crystal; symmetry; system; functional; remark; result
a-SiO2 with one OH per six Si and one extra Ru atom; -; charge state q = -1, lowest-energy site per supercell, averaged over supercells; r2SCAN meta-GGA; "this method missed its lab check; the glass is a bond-switching model"; d_NN of Ru 1.56 Å
the reactant complex of the gas-phase abstraction Ru(C6H6)(chd) + CH3 → Ru(cyclo[CH2CHCHCHCHCH])(C6H6) + CH4; -; "doublet; chd: 1,3-cyclohexadiene"; ωB97M-V//ωB97X-D3(BJ); not checked against measurements; enthalpy relative to the separated reactants at 298 K -4.4 kJ/mol
hydroxylated monoclinic ZrO2(-111), with 4.5 bridging OH per nm²; -; "H2O adsorbed on a full inhibitor layer of butanal (bound by butanal + H* → C4H9O*; 3.0 per nm²), 1.33 nm² cell"; HSE06-D3(BJ)//r2SCAN+rVV10; r2SCAN+rVV10 missed its lab check on layers' densities and losses; molecular adsorption energy, E(surface + molecule) − E(surface) − E(molecule) -1.21 eV
gaseous MoCl; -; name: molybdenum monochloride; B2GP-PLYP-D3(BJ)//ωB97X-D3(BJ); not checked against measurements; "vertical IE 8.07 eV; ionization energy (adiabatic) 8.03 eV; electron affinity (vertical) 0.89 eV"
a-InGaO (In:Ga = 1:2); -; O atom (neighbours Ga at 1.81 Å (which has 5 O), Ga at 1.87 Å (5 O), In at 2.05 Å (7 O)), defect-free quenched configuration #1; r2SCAN meta-GGA; "not checked against measurements; a learned potential made the glass"; O 1s BE shift (initial state only) vs. mean O BE of the defect-free film -0.47 eV
gaseous SiH(NMe2)2; -; name: bis(dimethylamido)hydridosilicon; ωB97X-D3(BJ); -; "Si–H distance (center to ligand) 1.509 Å; Si–N distance (center to ligand) 1.724 Å; minimum bond angle θ(H–Si–N) 103 °; largest hydrogen–silicon–nitrogen bond angle 115 °; N–Si–N angle 108 °"
C54 TiSi2; Fddd, orthorhombic; vacancy-mediated Zn diffusion on the Ti sublattice, path: the lowest for long-range travel along one line; r2SCAN meta-GGA; not checked against measurements; "ΔP_min, lowest principal value of the transition-state elastic dipole tensor less the orientational average of the ground-state one (P > 0 for expansion) 2.0 eV; ΔP_2 (ΔP_1 ≤ ΔP_2 ≤ ΔP_3), principal values of the saddle-point elastic dipole minus the orientation-averaged ground-state dipole, positive = expansive 12.3 eV; maximum eigenvalue of the elastic dipole difference P_saddle − ⟨P_gs⟩, with ⟨ ⟩ the average over orientations (positive = expansive) 17.0 eV"
(0001)-oriented α-Al2O3 with a hydroxylated surface (15.3 bridging OH sites/nm²); -; ordered monolayer of the aminosilane C22H49NSi (O-H* + R-SiMe2(NMe2) → O-SiMe2R* + HNMe2, R = octadecyl), 2.56 molecules/nm², 2 per cell; BEEF-vdW on rev-vdW-DF2 geometries; "this kind of calculation missed its lab check; such changes were mostly too negative"; surface-dipole contribution to the work function change on coating (vacuum-level step, no band bending) 0.40 eV